crystal	space group	method	mean bond length between the At site and its 2 nearest neighbours [Å]
C4H7BrAtNS2	Cc	HSE06	2.736